| formula | case | theory | remark | binding energy referenced to interstitial hydrogen 7.2 Å inside the germanium (positive when bound, Fermi level at the germanium valence band edge) [eV] | binding energy Eb vs. H_i located 7.2 Å into the Ge (EF at mid-gap of Ge, positive = bound) [eV] | binding energy with respect to the hydrogen interstitial 7.2 Å deep in the germanium (positive when bound) for a Fermi level at the germanium conduction band edge [eV] |
|---|---|---|---|---|---|---|
| Ge dangling bond (backed by three Ge) with added H near the interface of nitrided GeO2 on Ge(001) | distance from interface 2 into the Ge: 0.9 Å | HSE06 hybrid DFT | one site in one model; a lower structure may be missing; not checked against measurements | 1.84 | 1.91 | 1.27 |